| compound | system | functional | remark | ΔE_des of the etch product [eV] |
|---|---|---|---|---|
| CuCl₂(001) facet | reaction Cu(CNCH3)2* + 2 Cl* → Cu vacancy + CuCl2(CNCH3)2(g) at a top Cu atom (originally bonded to 4 Cl), in-plane supercell area: 1.67 nm2 | RPBE//r²SCAN+rVV10 | not checked against measurements; a lower magnetic state may exist; a state may be metastable; another spin state is close in energy; its electronic state is in doubt | -0.04 |